Computed values

formula & space group & method & average Bader volume of Ni [Å^3] & average Bader volume of Fe [Å^3] & average Bader volume of Pd [Å^3] & average Bader volume of O [Å^3] \\
\hline
Ni2FePdO6 & R3 & r2SCAN+U & 8.2 & 7.6 & 10.9 & 10.9 \\